Computed values

Within r2SCAN, NbC (No. 225) (under uniaxial tension along [100], all other stress components relaxed) is found to have a distance between the Nb-C neighbours that the load stretches most (at 0% tensile strain) of 2.241 Å, a distance between the Nb-C neighbours that the load stretches most (at 1% tensile strain) of 2.263 Å, a distance between the Nb-C neighbours that the load stretches most (at 2.5% tensile strain) of 2.297 Å and a distance between the Nb-C neighbours that the load stretches most (at 5% tensile strain) of 2.353 Å.